Simulation summary

Compound & Method & Remark & Allen-Feldman thermal conductivity (100 K) [W/(m K)] & Allen-Feldman thermal conductivity (150 K) [W/(m K)] & Allen-Feldman thermal conductivity (200 K) [W/(m K)] & Allen-Feldman thermal conductivity (250 K) [W/(m K)] & Allen-Feldman thermal conductivity (400 K) [W/(m K)] & Allen-Feldman thermal conductivity (500 K) [W/(m K)] \\
\hline
a-SnO2–ZnO–In2O3 (43.7 mol% SnO2, 41.4 mol% ZnO, 14.9 mol% In2O3) & r2SCAN+rVV10 & a learned potential made the glass; this method failed its lab check; its conductivities tend to be low & 0.447 & 0.592 & 0.692 & 0.762 & 0.868 & 0.899 \\
amorphous Si40Al31Hf29 oxynitride with 39% N & r2SCAN+rVV10 & a learned potential made the glass; this method failed its lab check; its conductivities tend to be low & 0.350 & 0.531 & 0.673 & 0.783 & 0.976 & 1.04 \\
a-(MgO)0.473(Al2O3)0.212(SiO2)0.315 & r2SCAN+rVV10 & a learned potential made the glass; this method failed its lab check; its conductivities tend to be low & 0.547 & 0.825 & 1.02 & 1.16 & 1.39 & 1.46 \\
non-crystalline Hf$_{0.35}$Lu$_{0.34}$Zr$_{0.31}$O$_{1.83}$ & r2SCAN+rVV10 & a learned potential made the glass; this method failed its lab check; its conductivities tend to be low & 0.400 & 0.555 & 0.671 & 0.754 & 0.883 & 0.922 \\